Computed values

Calculations on FeRuP [P4/nmm] with DFT-r2SCAN yield a reflectance at 450 nm of 58 %, a reflectance at 550 nm of 59 %, a reflectance at 633 nm of 56 % and a reflectance at 650 nm of 56 %.